Calculated properties

According to r²SCAN, orthorhombic Ta3P4 in No. 44 has a net magnetization of 0.04 Bohr magnetons per atom.
At the r²SCAN level, U3Au3Sn4 in I-43d shows a ρ_calc of 11.86 g/cm3, an E_hull (compound itself excluded from the hull) of -16 meV/atom, a cohesive energy per atom of 4.38 eV per atom and a DOS at EF of 0.59 per eV per atom.